DFT results

compound & symmetry & functional & result \\
\hline
C$_{12}$H$_{24}$S$_{4}$ & P2$_{1}$, monoclinic & r2SCAN+rVV10 & avg. Bader vol. (C) 8.6 Å^3; avg. Bader vol. (H) 6.6 Å^3; avg. Bader vol. (S) 26.8 Å^3 \\
Pt$_{5}$GeAs & P4/mmm, tetragonal & r2SCAN meta-GGA & avg. Bader vol. (Pt) 17.3 Å^3; avg. Bader vol. (Ge) 12.3 Å^3; avg. Bader vol. (As) 12.9 Å^3 \\
CaRhIrSn$_{2}$ & P4/nmm, tetragonal & r2SCAN meta-GGA & avg. Bader vol. (Ca) 14.5 Å^3; avg. Bader vol. (Rh) 22.7 Å^3; avg. Bader vol. (Ir) 28.6 Å^3; avg. Bader vol. (Sn) 20.8 Å^3 \\
Cu$_{2}$PtGa & Pmmn, orthorhombic & r2SCAN meta-GGA & avg. Bader vol. (Cu) 11.2 Å^3; avg. Bader vol. (Pt) 18.8 Å^3; avg. Bader vol. (Ga) 11.4 Å^3 \\
ScHf$_{3}$ & Pmmn, orthorhombic & r2SCAN meta-GGA & avg. Bader vol. (Sc) 12.7 Å^3; avg. Bader vol. (Hf) 26.0 Å^3 \\
SrYbH2Cl2 & P4mm & r2SCAN meta-GGA & avg. Bader vol. (Sr) 17.4 Å^3; avg. Bader vol. (Yb) 16.4 Å^3; avg. Bader vol. (H) 10.1 Å^3; avg. Bader vol. (Cl) 26.5 Å^3 \\
La$_{3}$HfP$_{5}$ & P6$_{3}$/mcm, hexagonal & r2SCAN meta-GGA & avg. Bader vol. (La) 20.7 Å^3; avg. Bader vol. (Hf) 12.9 Å^3; avg. Bader vol. (P) 25.2 Å^3 \\
BiAlO3 & Pmc21 & r2SCAN meta-GGA & avg. Bader vol. (Bi) 17.3 Å^3; avg. Bader vol. (Al) 3.3 Å^3; avg. Bader vol. (O) 12.6 Å^3 \\
ScHfZr & I4mm, tetragonal & r2SCAN meta-GGA & avg. Bader vol. (Sc) 15.5 Å^3; avg. Bader vol. (Hf) 28.8 Å^3; avg. Bader vol. (Zr) 26.2 Å^3 \\
C$_{44}$H$_{30}$N$_{4}$ & P$\bar{1}$, triclinic & r2SCAN+rVV10 & avg. Bader vol. (C) 10.8 Å^3; avg. Bader vol. (H) 6.3 Å^3; avg. Bader vol. (N) 14.5 Å^3 \\
TiCo$_{4}$Zn & F$\bar{4}$3m, cubic & r2SCAN meta-GGA & avg. Bader vol. (Ti) 10.1 Å^3; avg. Bader vol. (Co) 12.6 Å^3; avg. Bader vol. (Zn) 12.9 Å^3 \\
ZrPdAu2 & Pmmn & r2SCAN meta-GGA & avg. Bader vol. (Zr) 12.8 Å^3; avg. Bader vol. (Pd) 17.4 Å^3; avg. Bader vol. (Au) 19.9 Å^3 \\
Y$_{2}$MgGe$_{2}$ & P4/mbm, tetragonal & r2SCAN meta-GGA & avg. Bader vol. (Y) 17.4 Å^3; avg. Bader vol. (Mg) 13.2 Å^3; avg. Bader vol. (Ge) 32.0 Å^3 \\
CaY$_{2}$GaO & P4/mmm, tetragonal & r2SCAN meta-GGA & avg. Bader vol. (Ca) 13.8 Å^3; avg. Bader vol. (Y) 18.2 Å^3; avg. Bader vol. (Ga) 40.2 Å^3; avg. Bader vol. (O) 13.1 Å^3 \\
CeNi$_{9}$Ge$_{4}$ & I4/mcm, tetragonal & r2SCAN meta-GGA & avg. Bader vol. (Ce) 19.6 Å^3; avg. Bader vol. (Ni) 11.8 Å^3; avg. Bader vol. (Ge) 14.0 Å^3 \\
Au2PdAl & P4/mmm & r2SCAN meta-GGA & avg. Bader vol. (Au) 19.5 Å^3; avg. Bader vol. (Pd) 16.7 Å^3; avg. Bader vol. (Al) 7.9 Å^3 \\
Mg2Ag5In3 & C2/m & r2SCAN meta-GGA & avg. Bader vol. (Mg) 7.5 Å^3; avg. Bader vol. (Ag) 22.8 Å^3; avg. Bader vol. (In) 24.8 Å^3 \\
C16H14F3N5O & P21 & r2SCAN+rVV10 & avg. Bader vol. (C) 8.7 Å^3; avg. Bader vol. (H) 5.9 Å^3; avg. Bader vol. (O) 15.2 Å^3; avg. Bader vol. (N) 14.6 Å^3; avg. Bader vol. (F) 15.8 Å^3 \\
Y$_{3}$Au$_{4}$Zn$_{2}$ & Amm2, orthorhombic & r2SCAN meta-GGA & avg. Bader vol. (Y) 15.3 Å^3; avg. Bader vol. (Au) 26.8 Å^3; avg. Bader vol. (Zn) 17.1 Å^3 \\
Sc$_{5}$AuIn$_{4}$ & P4/mmm, tetragonal & r2SCAN meta-GGA & avg. Bader vol. (Sc) 13.2 Å^3; avg. Bader vol. (Au) 27.6 Å^3; avg. Bader vol. (In) 31.1 Å^3 \\
Heusler Co$_{2}$FeGe & Fm$\bar{3}$m, cubic & r2SCAN meta-GGA & avg. Bader vol. (Co) 11.3 Å^3; avg. Bader vol. (Fe) 10.3 Å^3; avg. Bader vol. (Ge) 13.5 Å^3 \\
barium tungstate & P2$_{1}$/m, monoclinic & r2SCAN meta-GGA & avg. Bader vol. (Ba) 23.1 Å^3; avg. Bader vol. (W) 9.3 Å^3; avg. Bader vol. (O) 14.3 Å^3 \\
VTeI & P2$_{1}$/m, monoclinic & r2SCAN+rVV10 & avg. Bader vol. (V) 12.0 Å^3; avg. Bader vol. (Te) 37.3 Å^3; avg. Bader vol. (I) 38.0 Å^3 \\
α-MnMoO4-type chromium orthovanadate & - & r2SCAN+U & avg. Bader vol. (Cr) 7.7 Å^3; avg. Bader vol. (V) 7.5 Å^3; avg. Bader vol. (O) 13.8 Å^3 \\
Li2ScInO4 & P2/m & r2SCAN meta-GGA & avg. Bader vol. (Li) 3.2 Å^3; avg. Bader vol. (Sc) 8.2 Å^3; avg. Bader vol. (In) 11.3 Å^3; avg. Bader vol. (O) 14.5 Å^3 \\
MgPdSn & F$\bar{4}$3m, cubic & r2SCAN meta-GGA & avg. Bader vol. (Mg) 6.6 Å^3; avg. Bader vol. (Pd) 28.1 Å^3; avg. Bader vol. (Sn) 27.8 Å^3 \\
Cs$_{3}$U$_{2}$Ge$_{2}$O$_{11}$ & P2$_{1}$/c, monoclinic & r2SCAN+U & avg. Bader vol. (Cs) 36.1 Å^3; avg. Bader vol. (U) 15.3 Å^3; avg. Bader vol. (Ge) 8.1 Å^3; avg. Bader vol. (O) 17.2 Å^3 \\
NiRh2S2 & Ibam & r2SCAN meta-GGA & avg. Bader vol. (Ni) 9.8 Å^3; avg. Bader vol. (Rh) 14.2 Å^3; avg. Bader vol. (S) 14.6 Å^3 \\
Li2Cd(CO3)2 & R-3 & r2SCAN+rVV10 & avg. Bader vol. (Li) 3.3 Å^3; avg. Bader vol. (Cd) 13.9 Å^3; avg. Bader vol. (C) 2.9 Å^3; avg. Bader vol. (O) 14.1 Å^3 \\
C12H16Cl2CuN8 & C2/c & r2SCAN+rVV10 & avg. Bader vol. (Cu) 10.4 Å^3; avg. Bader vol. (C) 11.0 Å^3; avg. Bader vol. (N) 12.1 Å^3; avg. Bader vol. (H) 5.1 Å^3; avg. Bader vol. (Cl) 33.9 Å^3 \\
MgAg$_{4}$Sb$_{2}$ & R$\bar{3}$m, rhombohedral & r2SCAN meta-GGA & avg. Bader vol. (Mg) 7.5 Å^3; avg. Bader vol. (Ag) 18.7 Å^3; avg. Bader vol. (Sb) 32.3 Å^3 \\
bismuth zinc titanate & P4mm, tetragonal & r2SCAN meta-GGA & avg. Bader vol. (Bi) 18.8 Å^3; avg. Bader vol. (Zn) 10.0 Å^3; avg. Bader vol. (Ti) 7.5 Å^3; avg. Bader vol. (O) 13.2 Å^3 \\